r²SCAN+rVV10 shifted to the HSE06 gap run on BaB2S4 in R-3c finished: index of refraction at 589 nm for light polarized perpendicular to the c-axis = 2.32, refractive index nc at 589 nm = 1.90